Computed values

Within r²SCAN, the (100) facet of intermetallic PtZn4 in P213 is found to have a surface formation energy of 1.17 J/m².
Within GGA-PBEsol, the (133) facet of zinc scandium hafnium nitride ZnSc8Hf6N15 in C2/m is found to have a surface formation energy of 1.49 J/m².
The (0001) facet of cesium nickel cobalt oxide CsNi2CoO6 in P-31m (no spin) was studied in r2SCAN+U (remark: may be polar), where its surface formation energy equals 1.03 J/m².
Within r²SCAN, the (20-21) facet of molybdenum phosphide Mo2P in P-62m is found to have a surface formation energy of 1.52 J/m².